Computed values

TaNaF6 (space group Fm-3m, cubic) by r2SCAN meta-GGA -> volume 18.2 Å³ per atom
Sr4TeSe3 (space group Pmmm, orthorhombic) by MACE-MPA-0 (machine-learned potential) -> volume 32.9 Å³ per atom
AlIn4N5 (space group I-4m2, tetragonal) by DFT (PBEsol) -> volume 14.3 Å³ per atom
InHfMg2 (space group C2/m, monoclinic) by HSE12s -> volume 21.2 Å³ per atom
Hf3SiO8 (space group P-43m, cubic) by DFT (PBEsol) -> volume 10.2 Å³ per atom
AuHfSc2 (space group P4/mmm, tetragonal) by DFT (PBEsol) -> volume 20.5 Å³ per atom
CdTiMg2 (space group P4/mmm, tetragonal) by AM05 (remark: not the ground state; doubtful) -> volume 19.3 Å³ per atom
RuTa3 (space group Pm-3n, cubic) by PET-OMAD-S (machine-learned potential) -> volume 16.7 Å³ per atom